Relaxed structures from a DFT study of a Ga vacancy near the interface of HfO2 on GaN(0001)

They can include metastable forms and reference structures, such as a clean host or a free molecule. Learned potentials proposed many of the starting structures, and made any amorphous part.

A periodic cell (Ga74H4Hf36N75O73, charge -2, net moment 1 μB), relaxed in r2SCAN:
262
Lattice="11.4785 0 0 -0.4415 11.47 0 0.3635 -0.1144 23.3649" pbc="T T T"
N 6.72 0.437 0.065
N 8.937 2.64 0.111
N 5.754 3.425 0.082
N 4.883 6.414 0.139
N 10.26 7.888 0.076
N 0.988 10.293 0.115
N 0.594 1.664 0.169
N 2.565 4.009 0.18
N 10.966 4.74 0.204
N 1.853 7.066 0.168
N 7.011 8.652 0.191
N 4.165 9.37 0.195
N 3.649 1.025 0.331
N 8.007 5.659 0.254
N 9.351 10.966 0.317
Ga 0.557 8.457 0.692
Ga 8.835 9.101 0.694
Ga 2.801 10.627 0.738
Ga 8.483 0.874 0.771
Ga 5.388 1.662 0.837
Ga 7.524 3.819 0.784
Ga 4.357 4.606 0.756
Ga 1.257 5.306 0.833
Ga 9.83 6.138 0.829
Ga 5.844 10.092 0.826
Ga 10.721 2.943 0.861
Ga 6.634 6.882 0.948
Ga 3.555 7.641 0.912
Ga 2.246 2.247 0.96
Ga -0.314 11.461 0.997
N 8.466 0.784 2.73
N 7.575 3.847 2.748
N 4.45 4.601 2.731
N 0.514 8.414 2.696
N 8.888 9.158 2.698
N 2.741 10.69 2.728
N 5.389 1.568 2.768
N 10.704 3.006 2.846
N 1.362 5.345 2.778
N 9.77 6.134 2.779
N 6.669 6.881 2.848
N 3.583 7.647 2.833
N 5.83 9.996 2.784
N 0.083 0.003 2.906
N 2.275 2.277 2.885
Ga 6.712 0.296 3.415
Ga 3.62 1.005 3.394
Ga 8.897 2.557 3.393
Ga 5.796 3.361 3.391
Ga 11.089 4.836 3.404
Ga 8.021 5.614 3.437
Ga 4.891 6.353 3.446
Ga 1.798 7.125 3.416
Ga 10.228 7.923 3.381
Ga 7.139 8.69 3.406
Ga 4.061 9.444 3.405
Ga 0.992 10.16 3.396
Ga 9.309 10.936 3.38
Ga 2.705 4.083 3.485
Ga 0.555 1.788 3.642
N 3.782 0.842 5.29
N 8.833 2.55 5.343
N 5.81 3.338 5.341
N 0.957 10.15 5.345
N 9.27 10.901 5.325
N 6.718 0.251 5.358
N 2.745 4.187 5.358
N 11.084 4.865 5.355
N 8.02 5.617 5.387
N 4.94 6.384 5.383
N 1.809 7.141 5.373
N 10.215 7.911 5.354
N 7.128 8.663 5.363
N 4.053 9.411 5.362
N 0.377 1.733 5.581
Ga 11.038 11.355 5.922
Ga 8.474 0.757 6.005
Ga 5.412 1.556 5.974
Ga 10.57 3.114 5.953
Ga 7.557 3.836 6.007
Ga 4.456 4.581 5.985
Ga 1.398 5.314 5.997
Ga 9.788 6.134 6.018
Ga 6.685 6.891 6.017
Ga 3.587 7.623 6
Ga 0.498 8.388 6.025
Ga 8.877 9.151 6.029
Ga 5.811 9.94 6.001
Ga 2.7 10.659 6.004
Ga 0.672 1.812 7.681
N 11.561 -0.034 7.885
N 5.439 1.508 7.898
N 10.688 3.089 7.936
N 4.543 4.589 7.93
N 2.735 10.666 7.936
N 8.508 0.741 7.959
N 7.622 3.805 7.96
N 1.394 5.356 7.969
N 9.804 6.119 7.981
N 6.706 6.892 7.976
N 3.604 7.627 7.966
N 0.506 8.405 7.984
N 8.916 9.18 7.987
N 5.827 9.926 7.954
N 2.289 2.257 8.447
Ga 3.696 0.97 8.514
Ga 5.837 3.285 8.548
Ga 2.771 4.101 8.506
Ga 6.737 0.23 8.591
Ga 8.964 2.514 8.588
Ga 11.127 4.842 8.639
Ga 8.031 5.606 8.588
Ga 4.938 6.362 8.61
Ga 1.836 7.134 8.608
Ga 7.155 8.675 8.646
Ga 4.068 9.407 8.598
Ga 0.952 10.217 8.573
Ga 9.407 10.964 8.642
Ga 10.218 7.898 8.652
N 6.76 0.205 10.531
N 3.758 0.957 10.459
N 5.853 3.246 10.47
N 2.83 4.109 10.471
N 8.013 5.591 10.532
N 0.956 10.217 10.506
Ga 2.348 2.249 10.584
N 8.967 2.491 10.562
N 4.922 6.358 10.577
N 1.824 7.129 10.59
N 10.213 7.889 10.612
N 7.15 8.676 10.597
N 4.057 9.408 10.553
N 9.43 10.946 10.608
N 11.137 4.86 10.656
Ga 7.592 3.782 11.044
Ga 1.509 5.28 11.136
Ga 0.499 8.457 11.123
Ga 2.738 10.721 11.085
Ga 8.495 0.681 11.18
Ga 5.449 1.488 11.2
Ga 10.72 3.051 11.181
Ga 4.566 4.52 11.152
Ga 6.705 6.89 11.171
Ga 3.595 7.649 11.197
Ga 11.61 -0.036 11.343
N 0.672 1.808 11.284
Ga 9.731 6.123 11.302
Ga 8.909 9.171 11.349
Ga 5.803 9.943 11.261
O 7.525 3.662 12.89
O 2.094 5.255 12.944
H 8.87 9.266 12.899
O 2.455 11.055 12.853
O 5.528 1.194 13.006
O 4.894 4.234 12.97
O 6.447 6.858 13.011
O 0.646 8.61 12.995
O 8.37 0.623 13.098
O 2.832 2.43 13.121
O 10.579 2.95 13.078
O 9.235 6.256 13.065
O 3.402 7.849 13.082
O 5.661 9.909 13.107
O 0.249 -0.04 13.252
Hf 0.9 1.932 13.597
Hf 8.818 2.481 13.942
Hf 1.539 7.016 13.899
Hf 3.97 0.806 14.112
Hf 6.506 5.056 14.132
Hf 5.134 7.962 14.201
Hf 3.368 4.251 14.313
Hf 1.198 10.191 14.352
O 4.74 6.017 14.642
O 11.41 5.971 14.639
Hf 6.861 11.074 14.579
O 1.425 3.369 15.04
Hf 9.396 6.208 15.008
O 6.766 9.008 14.979
O 1.887 0.853 15.085
O 8.687 4.173 15.065
O 3.063 10.43 15.153
O 2.408 5.858 15.415
O 7.648 1.698 15.509
O 10.291 1.902 15.459
O 4.078 2.451 15.479
O 1.408 8.251 15.487
O 5.567 0.293 15.57
O 7.399 6.419 15.657
O 5.978 4.096 15.827
O -0.126 10.199 15.855
O 8.506 10.7 15.88
O 4.242 8.31 16.138
Hf 0.67 4.846 16.232
O 9.682 7.939 16.233
Hf 10.642 0.212 16.633
Hf 5.986 2.171 16.704
Hf 7.755 8.735 16.663
O 9.971 5.237 16.763
Hf 4.178 10.309 16.834
Hf 2.505 2.055 16.866
Hf 9.301 3.129 16.918
Hf 2.925 7.035 17.029
O 2.402 4.133 17.22
Hf -0.01 8.574 17.179
O 6.215 10.071 17.174
O 4.523 5.764 17.353
O 0.723 6.502 17.444
Hf 6.564 5.428 17.454
O 0.825 1.253 17.582
O 7.461 3.409 17.626
O 11.291 3.643 17.636
O 3.492 0.386 17.693
O 2.041 8.833 17.89
O 6.781 7.467 17.991
O 9.766 1.44 18.064
O 4.272 2.66 18.194
O 10.629 10.207 18.181
O 6.111 0.865 18.355
O 8.409 5.8 18.711
O 8.216 9.488 18.655
Hf 3.654 4.553 18.833
Hf 10.385 5.602 18.762
O 4.407 9.855 18.88
O 2.938 6.582 19.127
O 10.563 7.624 19.08
Hf 11.496 2.324 19.221
Hf 6.407 10.498 19.157
O 5.745 4.744 19.257
O 1.888 3.218 19.5
Hf 4.332 0.964 19.614
O 10.022 3.769 19.648
Hf 2.849 8.883 19.727
Hf 7.906 7.518 19.751
Hf 9.673 10.453 19.921
O 11.442 0.559 20.282
O 8.383 0.131 20.401
O 2.411 10.698 20.394
O 6.473 8.892 20.464
O 5.509 2.406 20.736
O 5.75 -0.029 20.762
O 1.397 7.942 20.903
O 3.798 4.653 20.998
O 9.907 5.955 21.017
O 9.078 8.706 20.962
O 4.034 7.902 21.088
O 2.836 1.536 21.172
Hf 6.064 4.324 21.163
O 1.156 5.233 21.152
O 6.838 6.399 21.166
O 11.182 9.845 21.218
O 11.494 2.815 21.346
O 7.887 3.384 21.263
Hf 10.878 7.783 21.267
Hf 7.108 1.286 21.465
Hf 2.652 6.413 21.468
Hf 1.444 -0.064 21.586
Hf 1.948 3.362 21.576
Hf 9.906 3.979 21.678
Hf 5.771 8.007 22.069
H 8.242 5.79 22.632
H 3.95 1.043 22.683
H 9.83 10.859 22.671

A periodic cell (Ga74H4Hf36N75O73, charge -2, net moment 1 μB), relaxed in r2SCAN:
262
Lattice="11.4785 0 0 -0.4415 11.47 0 0.3635 -0.1144 23.3649" pbc="T T T"
N 6.72 0.444 0.049
N 8.93 2.644 0.084
N 5.762 3.44 0.073
N 4.892 6.43 0.132
N 10.268 7.903 0.072
N 1.003 10.306 0.076
N 0.628 1.696 0.175
N 2.562 3.998 0.249
N 10.966 4.759 0.204
N 1.863 7.084 0.155
N 7.018 8.663 0.179
N 4.174 9.383 0.178
N 8.014 5.669 0.255
N 9.345 10.983 0.268
N 3.627 1.061 0.391
Ga 4.37 4.623 0.734
Ga 0.567 8.48 0.689
Ga 8.842 9.126 0.689
Ga 2.808 10.642 0.719
Ga 8.487 0.878 0.76
Ga 5.393 1.674 0.818
Ga 10.73 2.933 0.799
Ga 7.533 3.827 0.782
Ga 1.258 5.336 0.814
Ga 9.833 6.158 0.83
Ga 5.851 10.101 0.816
Ga 6.644 6.899 0.944
Ga 3.562 7.659 0.899
Ga 0.125 0.001 0.999
Ga 2.207 2.252 1.126
N 8.485 0.788 2.719
N 10.552 3.18 2.714
N 7.577 3.861 2.748
N 4.518 4.661 2.711
N 0.536 8.428 2.691
N 8.881 9.166 2.69
N 2.76 10.682 2.708
N 5.461 1.57 2.75
N 1.372 5.398 2.766
N 9.784 6.163 2.782
N 6.694 6.9 2.845
N 3.602 7.66 2.825
N 5.841 10.002 2.776
N -0.381 11.398 2.84
N 2.416 2.344 3.034
Ga 3.723 0.958 3.33
Ga 2.766 4.205 3.344
Ga 6.753 0.29 3.409
Ga 8.883 2.547 3.396
Ga 5.807 3.367 3.381
Ga 11.115 4.879 3.41
Ga 8.039 5.625 3.431
Ga 4.928 6.396 3.438
Ga 1.812 7.174 3.406
Ga 10.242 7.963 3.366
Ga 7.157 8.706 3.4
Ga 4.074 9.451 3.398
Ga 0.974 10.222 3.372
Ga 9.363 10.96 3.362
Ga 2.148 2.254 5.085
N 3.619 0.984 5.3
N 8.876 2.547 5.348
N 5.804 3.329 5.334
N 2.706 4.116 5.32
N 10.225 7.924 5.348
N 0.972 10.171 5.339
N 9.303 10.941 5.329
N 6.707 0.263 5.356
N 11.096 4.87 5.357
N 8.021 5.615 5.384
N 4.921 6.372 5.38
N 1.825 7.14 5.369
N 7.137 8.669 5.362
N 4.058 9.427 5.357
N 0.512 1.799 5.846
Ga 11.079 11.406 5.902
Ga 8.469 0.756 6.009
Ga 5.356 1.534 5.951
Ga 10.607 3.117 5.975
Ga 7.565 3.826 5.999
Ga 4.465 4.575 5.979
Ga 1.388 5.348 6.003
Ga 9.787 6.149 6.013
Ga 6.686 6.893 6.012
Ga 3.595 7.65 6.001
Ga 0.508 8.411 6.013
Ga 8.895 9.178 6.02
Ga 5.817 9.946 5.997
Ga 2.72 10.702 5.977
N 5.41 1.502 7.886
Ga 0.596 1.792 7.867
N 4.511 4.582 7.918
N 2.728 10.672 7.925
N 11.089 11.407 7.912
N 8.491 0.742 7.965
N 10.641 3.109 7.984
N 7.595 3.805 7.952
N 1.386 5.351 7.965
N 9.793 6.125 7.976
N 6.692 6.887 7.969
N 3.598 7.63 7.963
N 0.502 8.398 7.976
N 8.901 9.174 7.982
N 5.819 9.924 7.951
Ga 3.674 0.969 8.533
N 2.273 2.261 8.492
Ga 5.815 3.276 8.537
Ga 2.752 4.099 8.545
Ga 6.718 0.231 8.587
Ga 8.925 2.517 8.604
Ga 8.02 5.604 8.582
Ga 4.926 6.359 8.604
Ga 1.831 7.135 8.606
Ga 10.21 7.903 8.647
Ga 7.143 8.671 8.641
Ga 4.058 9.413 8.593
Ga 0.946 10.208 8.57
Ga 11.108 4.855 8.655
Ga 9.382 10.949 8.651
N 6.75 0.201 10.53
N 3.755 0.949 10.475
N 5.84 3.245 10.462
N 2.825 4.116 10.495
N 8.005 5.588 10.527
N 4.051 9.403 10.549
N 0.952 10.211 10.507
Ga 2.364 2.253 10.65
N 8.949 2.487 10.576
N 4.916 6.356 10.57
N 1.817 7.126 10.586
N 10.206 7.888 10.609
N 7.142 8.673 10.594
N 9.415 10.941 10.617
N 11.13 4.864 10.666
Ga 7.578 3.781 11.047
Ga 0.492 8.452 11.124
Ga 2.732 10.711 11.088
Ga 8.482 0.675 11.189
Ga 5.447 1.485 11.202
Ga 10.706 3.05 11.182
Ga 4.565 4.524 11.158
Ga 1.498 5.285 11.151
Ga 6.698 6.888 11.169
Ga 3.589 7.646 11.194
Ga 11.601 -0.043 11.34
N 0.657 1.804 11.278
Ga 9.72 6.125 11.303
Ga 5.794 9.94 11.263
Ga 8.899 9.166 11.352
O 7.513 3.655 12.892
H 8.859 9.249 12.903
O 2.452 11.041 12.856
O 5.519 1.2 13.006
O 4.888 4.226 12.971
O 2.089 5.252 12.952
O 6.436 6.848 13.007
O 0.641 8.597 12.997
O 8.359 0.614 13.106
O 2.812 2.417 13.099
O 10.568 2.947 13.079
O 9.225 6.248 13.066
O 3.396 7.841 13.079
O 5.65 9.905 13.109
O 0.245 -0.049 13.25
Hf 0.882 1.923 13.602
Hf 8.808 2.474 13.945
Hf 1.534 7.009 13.909
Hf 3.965 0.796 14.109
Hf 6.504 5.05 14.137
Hf 5.127 7.955 14.201
Hf 3.366 4.245 14.316
Hf 1.194 10.181 14.352
O 4.733 6.008 14.642
O 11.407 5.96 14.64
Hf 6.862 11.061 14.592
O 1.425 3.361 15.036
Hf 9.394 6.197 15.009
O 6.767 8.993 14.971
O 1.883 0.845 15.083
O 8.675 4.165 15.065
O 3.06 10.419 15.153
O 2.404 5.844 15.425
O 7.652 1.688 15.52
O 10.294 1.895 15.455
O 4.069 2.446 15.468
O 1.404 8.243 15.491
O 5.562 0.289 15.565
O 7.395 6.413 15.657
O 5.971 4.088 15.828
O -0.127 10.19 15.855
O 8.511 10.687 15.876
O 4.237 8.295 16.138
Hf 0.667 4.83 16.235
O 9.682 7.927 16.229
Hf 10.643 0.204 16.634
Hf 5.982 2.163 16.706
Hf 7.755 8.717 16.658
O 9.97 5.22 16.757
Hf 4.18 10.299 16.831
Hf 2.505 2.037 16.864
Hf 9.296 3.113 16.924
Hf 2.926 7.016 17.039
O 2.39 4.11 17.234
Hf -0.012 8.564 17.181
O 6.221 10.069 17.155
O 4.513 5.745 17.359
O 0.719 6.486 17.449
Hf 6.555 5.418 17.459
O 0.827 1.247 17.589
O 7.455 3.399 17.628
O 11.288 3.629 17.639
O 3.494 0.372 17.691
O 2.037 8.81 17.897
O 6.778 7.458 17.989
O 9.764 1.427 18.061
O 4.27 2.646 18.191
O 10.636 10.203 18.177
O 6.109 0.853 18.349
O 8.221 9.479 18.642
O 8.404 5.788 18.703
Hf 10.38 5.597 18.754
Hf 3.641 4.527 18.852
O 4.415 9.825 18.866
O 2.933 6.546 19.142
O 10.546 7.618 19.067
Hf 6.411 10.487 19.144
Hf 11.507 2.323 19.234
O 5.734 4.733 19.258
O 1.89 3.209 19.539
Hf 4.333 0.956 19.621
O 10.023 3.762 19.643
Hf 7.916 7.512 19.745
Hf 2.849 8.88 19.73
Hf 9.678 10.449 19.913
O 11.437 0.558 20.29
O 8.383 0.121 20.385
O 2.418 10.701 20.374
O 6.482 8.884 20.451
O 5.513 2.395 20.733
O 5.754 -0.044 20.75
O 1.394 7.917 20.883
O 3.808 4.63 21.029
O 9.911 5.955 21.004
O 9.082 8.706 20.959
O 4.038 7.902 21.083
O 2.852 1.521 21.189
O 7.887 3.378 21.246
Hf 6.066 4.32 21.162
O 1.173 5.199 21.206
O 6.846 6.394 21.161
O 11.202 9.832 21.185
Hf 10.88 7.783 21.268
O 11.481 2.81 21.363
Hf 7.114 1.277 21.45
Hf 2.66 6.398 21.456
Hf 1.455 -0.082 21.587
Hf 1.947 3.323 21.641
Hf 9.894 3.979 21.665
Hf 5.777 8.012 22.062
H 8.245 5.799 22.633
H 9.791 10.882 22.619
H 3.872 1.124 22.753

A periodic cell (Ga74H4Hf36N75O73, charge -3), relaxed in r2SCAN:
262
Lattice="11.4785 0 0 -0.4415 11.47 0 0.3635 -0.1144 23.3649" pbc="T T T"
N 6.724 0.449 0.047
N 8.932 2.653 0.072
N 5.761 3.443 0.063
N 4.892 6.432 0.125
N 1.859 7.082 0.144
N 10.267 7.91 0.071
N 1.006 10.307 0.074
N 0.619 1.709 0.172
N 2.559 3.997 0.248
N 10.961 4.765 0.157
N 7.019 8.666 0.174
N 4.177 9.383 0.175
N 8.013 5.672 0.253
N 9.348 10.99 0.268
N 3.629 1.062 0.398
Ga 4.366 4.621 0.732
Ga 0.566 8.483 0.691
Ga 8.844 9.136 0.696
Ga 2.809 10.643 0.72
Ga 8.497 0.892 0.763
Ga 5.395 1.677 0.817
Ga 7.536 3.828 0.79
Ga 1.243 5.332 0.81
Ga 9.836 6.156 0.834
Ga 5.854 10.106 0.816
Ga 10.713 2.972 0.92
Ga 6.648 6.9 0.942
Ga 3.557 7.656 0.897
Ga 0.128 0.021 1.012
Ga 2.19 2.245 1.135
N 8.492 0.796 2.717
N 5.47 1.567 2.747
N 7.561 3.862 2.748
N 4.51 4.659 2.707
N 0.541 8.412 2.687
N 8.878 9.175 2.691
N 2.767 10.673 2.707
N 10.624 3.119 2.792
N 1.358 5.39 2.757
N 9.78 6.182 2.777
N 6.69 6.903 2.843
N 3.599 7.655 2.821
N 5.843 10.004 2.775
N -0.365 11.363 2.843
N 2.446 2.334 3.031
Ga 3.739 0.948 3.326
Ga 2.753 4.204 3.331
Ga 6.77 0.298 3.404
Ga 8.952 2.573 3.372
Ga 5.809 3.368 3.376
Ga 11.081 4.819 3.379
Ga 8.044 5.619 3.416
Ga 4.927 6.392 3.431
Ga 1.804 7.154 3.399
Ga 10.239 7.963 3.357
Ga 7.158 8.707 3.396
Ga 4.078 9.445 3.394
Ga 0.98 10.201 3.367
Ga 9.373 10.972 3.354
Ga 2.134 2.245 5.047
N 3.617 0.979 5.298
N 8.867 2.547 5.349
N 5.798 3.327 5.333
N 2.698 4.11 5.313
N 10.223 7.926 5.346
N 0.975 10.162 5.34
N 9.301 10.942 5.328
N 6.706 0.261 5.355
N 11.09 4.876 5.354
N 8.018 5.614 5.378
N 4.918 6.368 5.377
N 1.824 7.135 5.367
N 7.136 8.668 5.362
N 4.059 9.422 5.356
Ga 5.354 1.533 5.943
N 0.521 1.791 5.853
Ga 10.611 3.109 5.929
Ga 11.081 11.403 5.888
Ga 8.469 0.763 5.999
Ga 7.565 3.823 5.988
Ga 4.455 4.569 5.969
Ga 1.376 5.341 5.988
Ga 9.786 6.145 6.001
Ga 6.685 6.889 6.003
Ga 3.591 7.645 5.994
Ga 0.506 8.405 6.008
Ga 8.894 9.18 6.013
Ga 5.817 9.945 5.991
Ga 2.72 10.699 5.971
N 5.407 1.5 7.883
Ga 0.593 1.792 7.853
N 4.507 4.58 7.914
N 5.816 9.923 7.949
N 2.727 10.669 7.924
N 11.088 11.404 7.909
N 8.488 0.74 7.964
N 10.64 3.106 7.972
N 7.59 3.806 7.95
N 1.384 5.349 7.961
N 9.788 6.125 7.974
N 6.688 6.885 7.966
N 3.595 7.627 7.961
N 0.5 8.395 7.975
N 8.898 9.173 7.981
Ga 3.672 0.966 8.527
N 2.268 2.257 8.5
Ga 5.813 3.276 8.532
Ga 2.747 4.098 8.538
Ga 6.717 0.23 8.582
Ga 8.927 2.518 8.59
Ga 11.103 4.849 8.64
Ga 8.017 5.603 8.576
Ga 4.923 6.356 8.598
Ga 1.828 7.13 8.601
Ga 10.207 7.9 8.641
Ga 7.14 8.67 8.634
Ga 4.055 9.411 8.589
Ga 0.943 10.207 8.565
Ga 9.381 10.949 8.643
N 6.746 0.201 10.528
N 3.751 0.947 10.473
N 5.837 3.243 10.46
N 2.821 4.115 10.493
N 8.002 5.587 10.526
N 4.049 9.402 10.547
N 0.95 10.21 10.506
Ga 2.354 2.25 10.626
N 8.946 2.486 10.571
N 4.913 6.354 10.567
N 1.815 7.125 10.585
N 10.204 7.887 10.607
N 7.139 8.672 10.59
N 9.413 10.94 10.615
N 11.127 4.863 10.662
Ga 7.576 3.78 11.043
Ga 1.494 5.284 11.148
Ga 0.49 8.451 11.122
Ga 2.73 10.71 11.088
Ga 8.48 0.676 11.182
Ga 5.442 1.483 11.201
Ga 10.703 3.049 11.177
Ga 4.561 4.521 11.156
Ga 6.694 6.886 11.165
Ga 3.587 7.644 11.192
Ga 11.599 -0.043 11.338
N 0.656 1.804 11.281
Ga 9.719 6.123 11.301
Ga 8.896 9.165 11.347
Ga 5.792 9.938 11.26
O 7.512 3.658 12.891
H 8.855 9.247 12.898
O 2.453 11.038 12.858
O 5.512 1.198 13.007
O 4.883 4.228 12.971
O 2.085 5.252 12.951
O 6.434 6.85 13.004
O 0.64 8.597 12.995
O 8.356 0.614 13.102
O 2.811 2.42 13.109
O 10.565 2.946 13.076
O 9.229 6.247 13.067
O 3.396 7.841 13.079
O 5.649 9.902 13.107
O 0.244 -0.049 13.249
Hf 0.881 1.926 13.604
Hf 8.806 2.473 13.944
Hf 1.534 7.01 13.91
Hf 3.959 0.796 14.115
Hf 6.501 5.051 14.138
Hf 5.127 7.956 14.202
Hf 3.361 4.244 14.317
Hf 1.191 10.181 14.355
O 4.733 6.01 14.642
O 11.408 5.961 14.644
Hf 6.859 11.066 14.592
O 1.419 3.367 15.039
Hf 9.394 6.196 15.013
O 6.764 8.996 14.974
O 1.879 0.846 15.083
O 8.682 4.161 15.067
O 3.053 10.422 15.162
O 2.406 5.846 15.425
O 7.645 1.682 15.509
O 10.292 1.895 15.453
O 4.063 2.446 15.473
O 1.402 8.246 15.49
O 5.557 0.287 15.568
O 7.395 6.407 15.651
O 5.973 4.085 15.826
O -0.133 10.187 15.853
O 8.507 10.691 15.875
O 4.237 8.297 16.139
Hf 0.667 4.836 16.245
O 9.68 7.93 16.224
Hf 10.645 0.207 16.637
Hf 5.979 2.161 16.711
Hf 7.755 8.724 16.662
O 9.973 5.226 16.764
Hf 4.175 10.3 16.841
Hf 2.507 2.043 16.879
Hf 9.303 3.117 16.925
Hf 2.93 7.014 17.046
O 2.391 4.117 17.24
Hf -0.014 8.561 17.187
O 6.215 10.065 17.162
O 4.518 5.743 17.356
Hf 6.557 5.414 17.464
O 0.73 6.492 17.451
O 0.822 1.246 17.578
O 7.458 3.395 17.624
O 11.288 3.631 17.645
O 3.492 0.379 17.701
O 2.041 8.815 17.898
O 6.787 7.454 17.986
O 9.761 1.43 18.058
O 4.286 2.653 18.182
O 10.635 10.203 18.175
O 6.111 0.851 18.347
O 8.22 9.485 18.642
O 8.401 5.778 18.711
Hf 10.376 5.591 18.779
Hf 3.65 4.527 18.862
O 4.411 9.83 18.874
O 2.943 6.546 19.137
O 10.536 7.621 19.057
Hf 11.514 2.324 19.241
Hf 6.411 10.49 19.153
O 5.738 4.736 19.261
O 1.913 3.169 19.529
Hf 4.337 0.964 19.637
O 10.041 3.761 19.668
Hf 7.919 7.51 19.75
Hf 2.841 8.888 19.74
Hf 9.681 10.45 19.916
O 11.439 0.553 20.282
O 8.386 0.123 20.386
O 6.48 8.88 20.448
O 2.415 10.706 20.387
O 5.521 2.399 20.729
O 5.761 -0.037 20.753
O 1.387 7.905 20.873
O 3.817 4.629 21.03
O 9.916 5.96 20.999
O 9.081 8.708 20.958
O 4.032 7.903 21.082
O 2.868 1.519 21.207
O 7.892 3.384 21.243
Hf 6.086 4.323 21.174
O 1.191 5.181 21.154
O 6.847 6.396 21.16
O 11.202 9.835 21.188
Hf 10.875 7.785 21.281
O 11.501 2.789 21.355
Hf 7.129 1.292 21.458
Hf 2.66 6.391 21.454
Hf 1.451 -0.072 21.609
Hf 1.952 3.313 21.658
Hf 9.939 3.966 21.716
Hf 5.773 8.014 22.068
H 8.254 5.795 22.628
H 9.795 10.89 22.62
H 3.87 1.125 22.761
